Simulation summary

PBEsol, harmonic predicts that DyPdSb (P6<sub>3</sub>mc) has an upper edge of the PBEsol phonon spectrum of 182 cm^-1, a PBEsol minimum phonon frequency ω<sub>min</sub> (negative if imaginary, otherwise set to 0) of 0 cm^-1, a lowest Γ-point optical phonon frequency (PBEsol, negative if imaginary) of 79 cm^-1, an average Sb vibrational frequency (PBEsol) of 136 cm^-1, a one-dimensional root mean square displacement of antimony atoms at 298 K (PBEsol) of 0.076 Å and a one-dimensional root mean square displacement of antimony atoms at 0 K (PBEsol) of 0.0345 Å.
phonons alone in PBEsol, at 300 K predicts that Au<sub>2</sub>NaP<sub>2</sub>Sr (P-3m1) has an electronic mean free path ℓ at T = 300 K of 16.5 nm.